First-principles data

[r²SCAN+rVV10] Ba2Sb3 (P2_1/c): stiffness coefficient c11 = 58.0 GPa, stiffness coefficient c12 = 20.3 GPa, stiffness coefficient c13 = 20.5 GPa, stiffness coefficient c22 = 60.0 GPa, stiffness coefficient c23 = 18.6 GPa, stiffness coefficient c33 = 54.4 GPa
[r²SCAN+rVV10] K3FeS3 (P2_1/c): stiffness coefficient c44 = 9.6 GPa, stiffness coefficient c55 = 11.7 GPa, stiffness coefficient c66 = 10.0 GPa, stiffness coefficient c15 = 5.7 GPa, stiffness coefficient c25 = 0.2 GPa, stiffness coefficient c35 = 4.1 GPa
[DFT (r2SCAN)] CaBi2RhO6 (P2_1/c): stiffness coefficient c11 = 166 GPa, stiffness coefficient c12 = 46.6 GPa, stiffness coefficient c13 = 40.2 GPa, stiffness coefficient c22 = 151 GPa, stiffness coefficient c23 = 36.6 GPa, stiffness coefficient c33 = 144 GPa
[DFT (r2SCAN)] Sr3RhSn3 (C2/m): stiffness coefficient c44 = 28.3 GPa, stiffness coefficient c55 = 25.3 GPa, stiffness coefficient c66 = 15.5 GPa, stiffness coefficient c15 = 0.0 GPa, stiffness coefficient c25 = 5.0 GPa, stiffness coefficient c35 = -2.5 GPa
[r²SCAN+U] CaNi(CO3)2 (R-3): stiffness coefficient c11 = 221 GPa, stiffness coefficient c12 = 86.0 GPa, stiffness coefficient c13 = 72.9 GPa, stiffness coefficient c33 = 123 GPa, stiffness coefficient c44 = 44.7 GPa, stiffness coefficient c14 = 22.5 GPa
[r²SCAN+rVV10] C3H6NNaO4 (P2_1/c): stiffness coefficient c46 = -1.8 GPa
[r²SCAN+rVV10] AgSn2Bi (Cmcm): stiffness coefficient c11 = 82.7 GPa, stiffness coefficient c12 = 48.5 GPa, stiffness coefficient c13 = 46.3 GPa, stiffness coefficient c22 = 90.6 GPa, stiffness coefficient c23 = 54.9 GPa, stiffness coefficient c33 = 80.3 GPa
[r²SCAN+rVV10] BaLaAgTe2Se (Cmcm): stiffness coefficient c11 = 76.4 GPa, stiffness coefficient c12 = 30.6 GPa, stiffness coefficient c13 = 23.4 GPa, stiffness coefficient c22 = 60.7 GPa, stiffness coefficient c23 = 28.4 GPa, stiffness coefficient c33 = 81.2 GPa